DFT results

Formula  Symmetry  Case  Functional  Remark  Result
As₂Se₃  C2/m  H(Se), 4i Wyckoff site, 3 As neighbours, mean distance 2.64 Å, chemical potentials set to the elemental phases  r2SCAN+rVV10 with HSE06 band edges  not checked against measurements  E_form (E_F at midgap) 0.86 eV; stable charge state q at midgap E_F 1 e
2H-MoSe2  P63/mmc  F on Se's site, with the pure elements as reservoirs  r2SCAN+rVV10 with HSE06 band edges  not checked against measurements  E_form (E_F at midgap) -0.84 eV; stable charge state q at midgap E_F 1 e
ZnInGaO₄  R3m  Pb(Zn), using elemental reference phases for the atomic chemical potentials  DFT-HSE06  not checked against measurements  E_form (E_F at midgap) 1.53 eV; stable charge state q at midgap E_F 2 e; defect formation energy ΔH_D,q (q = +2, E_F = E_V) -1.50 eV; defect formation energy ΔH_D,q (q = +1, E_F = E_V) 0.53 eV; defect formation energy ΔH_D,q (q = 0, E_F = E_V) 2.75 eV
CuAu-ordered Ga₀.₅Al₀.₅As  P4̄m2  In(Ga), ordered structure, atoms exchanged with the bulk elements  rev-vdW-DF2 with HSE06 band edges  not checked against measurements  E_form (E_F at midgap) 0.45 eV; stable charge state q at midgap E_F 0.00 e
AlSb  F-43m  interstitial Ru, with the pure elements as reservoirs  rev-vdW-DF2 with HSE06 band edges  a lower state may be missing; not checked against measurements  E_form (E_F at midgap) 2.17 eV; stable charge state q at midgap E_F 0.00 e
beta-Si₃N₄  P6₃/m  Mgᵢ, using elemental reference phases for the atomic chemical potentials  r2SCAN with HSE06 band edges  a lower state may be missing; not checked against measurements  E_form (E_F at midgap) 2.10 eV; stable charge state q at midgap E_F 2 e
WO₃  P2₁/c  Siᵢ, using elemental reference phases for the atomic chemical potentials  r2SCAN with HSE06 band edges  a lower state may be missing; not checked against measurements  E_form (E_F at midgap) -6.61 eV; stable charge state q at midgap E_F 4 e
GeAsSe  Pnna  F(Se), using elemental reference phases for the atomic chemical potentials  rev-vdW-DF2 with HSE06 band edges  not checked against measurements  E_form (E_F at midgap) -1.61 eV; stable charge state q at midgap E_F 1 e
cubic BAs  F-43m  F on As's site, with the pure elements as reservoirs  DFT-HSE06  not checked against measurements  E_form (E_F at midgap) 1.89 eV; stable charge state q at midgap E_F 0.00 e; defect formation energy ΔH_D,q (q = +1, E_F = E_V) 1.27 eV; defect formation energy ΔH_D,q (q = 0, E_F = E_V) 1.89 eV; defect formation energy ΔH_D,q (q = -1, E_F = E_V) 3.11 eV
BN  F-43m  interstitial As, with the pure elements as reservoirs  r2SCAN with HSE06 band edges  a lower state may be missing; not converged with the cell's size; the guest may have taken a host atom's site; not checked against measurements  E_form (E_F at midgap) 17.65 eV; stable charge state q at midgap E_F 1 e
B-Nb₂O₅  C2/c  Siᵢ, using elemental reference phases for the atomic chemical potentials  rev-vdW-DF2 with HSE06 band edges  a lower state may be missing; not checked against measurements  E_form (E_F at midgap) -5.76 eV; stable charge state q at midgap E_F 4 e
ZrO2  P42/nmc  Sc on Zr's site, with the pure elements as reservoirs  rev-vdW-DF2 with HSE06 band edges  not checked against measurements  E_form (E_F at midgap) 0.73 eV; stable charge state q at midgap E_F -1 e
B₄C  Cm  Pᵢ, using elemental reference phases for the atomic chemical potentials  rev-vdW-DF2 with HSE06 band edges  a lower state may be missing; not checked against measurements  E_form (E_F at midgap) 6.36 eV; stable charge state q at midgap E_F 0.00 e
diamond cubic Si  -  Er(Si), using elemental reference phases for the atomic chemical potentials  rev-vdW-DF2 with HSE06 band edges  not converged with the cell's size; the guest's 4f shell is frozen; not checked against measurements  E_form (E_F at midgap) 2.33 eV; stable charge state q at midgap E_F -1 e
MgAl₂O₄ spinel  -  Be(Al), using elemental reference phases for the atomic chemical potentials  DFT-HSE06  a lower state may be missing; not checked against measurements  E_form (E_F at midgap) 3.19 eV; stable charge state q at midgap E_F -1 e; defect formation energy ΔH_D,q (q = +1, E_F = E_V) 4.37 eV; defect formation energy ΔH_D,q (q = 0, E_F = E_V) 5.36 eV; defect formation energy ΔH_D,q (q = -1, E_F = E_V) 6.78 eV
ordered Hf₀.₅Zr₀.₅O₂  P1̄  Bᵢ, ordered structure, atoms exchanged with the bulk elements  r2SCAN with HSE06 band edges  a lower state may be missing; not checked against measurements  E_form (E_F at midgap) -0.12 eV; stable charge state q at midgap E_F 3 e
rhombohedral Sb₂Te₃  R3̄m  Mgᵢ, using elemental reference phases for the atomic chemical potentials  r2SCAN+rVV10 with HSE06 band edges  an unsure finite-size correction; a lower state may be missing; not checked against measurements  E_form (E_F at midgap) -0.60 eV; stable charge state q at midgap E_F 2 e
zinc-blende Ge₀.₅Si₀.₅  F4̄3m  Cᵢ, using elemental reference phases for the atomic chemical potentials  r2SCAN with HSE06 band edges  a lower state may be missing; not checked against measurements  E_form (E_F at midgap) 3.98 eV; stable charge state q at midgap E_F 0.00 e
zinc-blende ZnSe  F4̄3m  Ni(Zn), using elemental reference phases for the atomic chemical potentials  rev-vdW-DF2 with HSE06 band edges  not checked against measurements  E_form (E_F at midgap) 1.73 eV; stable charge state q at midgap E_F 0.00 e
Al7BN8  Cm  Mo on Al's site, an ordered alloy, on the 4b site with 4 N neighbours at a mean 1.90 Å, with the pure elements as reservoirs  DFT-HSE06  a hybrid suits this metal reservoir poorly; not checked against measurements  E_form (E_F at midgap) 4.19 eV; stable charge state q at midgap E_F 1 e; defect formation energy ΔH_D,q (q = +3, E_F = E_V) -1.98 eV; defect formation energy ΔH_D,q (q = +2, E_F = E_V) -0.47 eV; defect formation energy ΔH_D,q (q = +1, E_F = E_V) 1.66 eV; defect formation energy ΔH_D,q (q = 0, E_F = E_V) 4.92 eV
zinc-blende AlP  -  Ru(Al), using elemental reference phases for the atomic chemical potentials  DFT-HSE06  a hybrid suits this metal reservoir poorly; not checked against measurements  E_form (E_F at midgap) 2.48 eV; stable charge state q at midgap E_F 0.00 e; defect formation energy ΔH_D,q (q = +1, E_F = E_V) 1.35 eV; defect formation energy ΔH_D,q (q = 0, E_F = E_V) 2.48 eV; defect formation energy ΔH_D,q (q = -1, E_F = E_V) 4.28 eV
Si₂CN₄  Aea2  Hᵢ, using elemental reference phases for the atomic chemical potentials  r2SCAN with HSE06 band edges  a lower state may be missing; not checked against measurements  E_form (E_F at midgap) 1.01 eV; stable charge state q at midgap E_F -1 e
Zn2SnO4  P4122  C on Zn's site, on the 4a site with 6 O neighbours at a mean 2.13 Å, with the pure elements as reservoirs  rev-vdW-DF2 with HSE06 band edges  a lower state may be missing; not checked against measurements  E_form (E_F at midgap) 1.75 eV; stable charge state q at midgap E_F 2 e
alpha-quartz GeO2  P3121  interstitial Ru, with the pure elements as reservoirs  rev-vdW-DF2 with HSE06 band edges  a lower state may be missing; an unsure finite-size correction; not checked against measurements  E_form (E_F at midgap) 3.14 eV; stable charge state q at midgap E_F 2 e